r2SCAN+rVV10//rev-vdW-DF2 run on CH3CH2CH2CH2* dissociation to CH3CH2CH2CH* + H* at the (100) surface of iridium (remark: not checked against measurements) finished: energy of reaction with all species adsorbed separately = -0.51 eV